Ba2Cu3O5 (Cmmm, orthorhombic), neutral V_{Cu} defect (site 2 of 2), 50-atom simulation cell, with respect to the elemental phases | DFT (PBEsol) | formation energy: 1.12 eV
Ca2AgZn4Ge3 (P-4m2, tetragonal), neutral V_{Ge} defect (4-fold site), 30-atom simulation cell, with respect to the elemental phases | hybrid DFT (HSE06) (remark: doubtful: it includes the strain energy of another functional's geometry) | formation energy: 1.87 eV
ZrV6Sn4 (C2/m), neutral Sn vacancy (12-fold site), 33-atom cell, from the pure elements | hybrid DFT (HSE06) (remark: doubtful: it includes the strain energy of another functional's geometry) | formation energy: 3.74 eV
InB4Sb5 (Cm, monoclinic), neutral Li_{i} defect, 30-atom simulation cell, with respect to the elemental phases | DFT (PBEsol) | formation energy: 0.33 eV
Mn2ZnGa (P4/mmm), neutral B interstitial, 32-atom cell, from the pure elements | DFT (PBEsol) | formation energy: 0.56 eV
Ta3GaC2 (P63/mmc), neutral C vacancy, 48-atom cell, from the pure elements | SevenNet-l3i5 (machine-learned potential) | formation energy: 1.49 eV
SrPbCdO2Cl2 (Cm, monoclinic), neutral V_{Cd} defect, 28-atom simulation cell, with respect to the elemental phases | MACE-MPA-0 (machine-learned potential) | formation energy: 3.18 eV
Cd4SSe3 (Pm, monoclinic), neutral Se_{Cd} defect (site 5 of 8), 32-atom simulation cell, with respect to the elemental phases | hybrid DFT (HSE06) (remark: doubtful: it includes the strain energy of another functional's geometry) | formation energy: 3.51 eV